First-principles data

| formula | symmetry | system | functional | remark | result |
|---|---|---|---|---|---|
| tantalum(III) nitride | P-62m, #189 | Ga interstitial (Ga_i) | PBEsol on r²SCAN geometries | not checked against measurements; may not be converged with the cell's size; it pushes an atom of N off its site | Ga defect formation energy (reference: elemental bulk Ga) 7.73 eV |
| Ni2Al3 | P-3m1, #164 | substitutional Be impurity at the Al site (Be_Al), the lowest of the inequivalent sites, rich limits set by the pure elements or spontaneous vacancies, ignoring other compounds | r2SCAN meta-GGA | not checked against measurements | heat of solution of bulk beryllium at the Ni-rich limit -0.07 eV; heat of solution of bulk beryllium at the Al-rich limit 0.99 eV |
| Ni atom dissolved interstitially in amorphous ZrO2 | - | charge +3, Fermi level at mid-gap, mean over cells' lowest sites | r2SCAN meta-GGA | not checked against measurements; a learned potential made the glass | solution energy with respect to elemental bulk Ni 1.34 eV; solution energy (atomic Ni reference) -3.25 eV |
| titanium diboride | P6/mmm, #191 | Ge interstitial (Ge_i) | optB86b-vdW on r²SCAN geometries | not checked against measurements; may not be converged with the cell's size; it pushes an atom of B off its site | Ge defect formation energy (reference: elemental bulk Ge) 9.50 eV |
| MoC | P-6m2 | interstitial F, most stable site, F next to 3 Mo and 6 C, F taken from F2 gas | r2SCAN meta-GGA | not checked against measurements | solution energy without ZPE correction 1.99 eV; heat of solution with zero-point correction 2.08 eV |
| W2C | P-31m | Fe on C's site, the lowest of the inequivalent sites | RPBE on r²SCAN geometries | not checked against measurements | solution energy of Fe relative to bulk Fe and diamond 3.44 eV |
| Mg atom dissolved interstitially in amorphous Pd80Si20 | - | relaxed from the largest voids, mean over sites | RPBE on r²SCAN geometries | not checked against measurements; a learned potential made the glass | solution energy with respect to elemental bulk Mg -1.00 eV |
| PtAl2 | Fm-3m | Ti on Al's site | PBEsol on r²SCAN geometries | not checked against measurements | Ti impurity formation energy, referenced to bulk Ti and bulk Al 0.51 eV |
| RuSi | Pm-3m | Ge on Ru's site | optB86b-vdW on r²SCAN geometries | not checked against measurements; may not be converged with the cell's size | Ge impurity formation energy, referenced to bulk Ge and bulk Ru 4.66 eV |
| K atom dissolved interstitially in amorphous SnO2 | - | charge +1, Fermi level at mid-gap, mean over cells' lowest sites | r²SCAN+rVV10 on r²SCAN geometries | not checked against measurements; a learned potential made the glass | solution energy with respect to elemental bulk K -3.27 eV; solution energy (atomic K reference) -4.19 eV |
| Ta4N5 | I4/m, #87 | substitutional Fe impurity at the Ta site (Fe_Ta) | RPBE on r²SCAN geometries | not checked against measurements | Fe impurity formation energy, referenced to bulk Fe and bulk Ta 2.51 eV |
| TaC | Fm-3m | S trapped at a vacancy of Ta, S next to 5 Ta and 6 C, host C displaced off the lattice sites, including the vacancy's formation, S taken from S2 gas, removed Ta referred to the pure element | r²SCAN+rVV10 on rescaled r²SCAN geometries | not checked against measurements | solution energy without ZPE correction 5.53 eV; solution energy including r2SCAN zero-point energy 5.57 eV |
| niobium diboride | P6/mmm, #191 | Ta interstitial (Ta_i) | r2SCAN meta-GGA | not checked against measurements; the ideal crystal is unstable in this method | Ta defect formation energy (reference: elemental bulk Ta) 11.23 eV |
| Rh atom dissolved interstitially in amorphous ZrSiO4 | - | charge +2, Fermi level at mid-gap, mean over cells' lowest sites | HSE06 on r²SCAN geometries | not checked against measurements; a learned potential made the glass | solution energy (atomic Rh reference) -2.87 eV |
| ZrC | Fm-3m | Ta on Zr's site | PBEsol on r²SCAN geometries | not checked against measurements | Ta impurity formation energy, referenced to bulk Ta and bulk Zr 0.14 eV |
| hafnium(IV) carbide | Fm-3m, #225 | Ag interstitial (Ag_i) | RPBE on r²SCAN geometries | not checked against measurements; it pushes an atom of C off its site | Ag defect formation energy (reference: elemental bulk Ag) 8.15 eV |
| molybdenum mononitride | Pnma, #62 | substitutional Re impurity at the Mo site (Re_Mo), rich limits set by the pure elements or spontaneous vacancies, ignoring other compounds | RPBE on r²SCAN geometries | not checked against measurements; the perfect host can distort, which makes this less sure | heat of solution of bulk rhenium at the Mo-rich limit 1.33 eV; heat of solution of bulk rhenium at the N-rich limit 0.89 eV |
| ScAl | Pm-3m, #221 | substitutional Li impurity at the Sc site (Li_Sc), rich limits set by the pure elements or spontaneous vacancies, ignoring other compounds | optB86b-vdW on r²SCAN geometries | not checked against measurements | heat of solution of bulk lithium at the Sc-rich limit 0.49 eV; heat of solution of bulk lithium at the Al-rich limit -0.47 eV |
| extra Cs atom in porous organosilicate glass (SiCOH) with two methyl groups to three Si | - | charge +1, Fermi level at mid-gap, mean over cells' lowest sites | r²SCAN+rVV10 on r²SCAN geometries | not checked against measurements; the glass is a bond-switching model | solution energy with respect to elemental bulk Cs -2.21 eV; solution energy (atomic Cs reference) -2.98 eV |
| molybdenum monophosphide | P-6m2, #187 | fluorine trapped by the phosphorus vacancy, F next to 6 Mo and 1 P, including the vacancy's formation, F taken from F2 gas, removed P referred to the pure element | r2SCAN meta-GGA | not checked against measurements | solution energy without ZPE correction 0.97 eV; heat of solution with zero-point correction 0.99 eV |
| dititanium nitride | P42/mnm, #136 | boron trapped by the titanium vacancy, B next to 1 N, including the vacancy's formation, B taken from B2H6 with release of H2, removed Ti referred to the pure element | RPBE on rescaled r²SCAN geometries | not checked against measurements | solution energy without ZPE correction 4.00 eV; solution energy including r2SCAN zero-point energy 3.66 eV |
| dinickel silicide | Pnma, #62 | In interstitial (In_i) | PBEsol on r²SCAN geometries | not checked against measurements; it pushes an atom of Si off its site | In defect formation energy (reference: elemental bulk In) 5.03 eV |
| ZrSi2 | Cmcm | Zn on Si's site, the lowest of the inequivalent sites, rich limits set by the pure elements or spontaneous vacancies, ignoring other compounds | r2SCAN meta-GGA | not checked against measurements | heat of solution of bulk zinc at the Zr-rich limit -0.75 eV; heat of solution of bulk zinc at the Si-rich limit 0.04 eV |
| Ir atom dissolved interstitially in amorphous LaAlO3 | - | charge +3, Fermi level at mid-gap, mean over cells' lowest sites | HSE06 on r²SCAN geometries | not checked against measurements; a learned potential made the glass | solution energy (atomic Ir reference) -2.98 eV |